DFT results

When a neutral potassium-site vacancy (V_{K}) in K2LaO6Ru (Fm-3m, no. 225) (30-atom simulation cell, with respect to the elemental phases) is calculated with SevenNet-0 (machine-learned potential), the defect formation enthalpy ΔHf is 3.8 eV.
We ran N12 on nickel substituting for rhodium (Ni_{Rh}) (14-fold site) in As2Rh5Y2 (P4/mmm, no. 123) (1 of 20 replaced) and found that its density of states N(E) averaged over approximately EF ± 0.4 eV is 0.547 states/eV per atom.
When a neutral copper-on-titanium antisite (Cu_{Ti}) in CuRhTi (I4mm, no. 107) (27-atom simulation cell, with respect to the elemental phases) is calculated with PBEsol, the defect formation enthalpy ΔHf is 1.5 eV.
When a (101) slab of AlCu2Sc3 (P4/mmm, no. 123) (film 12.3 angstroms in thickness) is calculated with vdW-DF3-opt2, the work function Φ is 3.8 eV.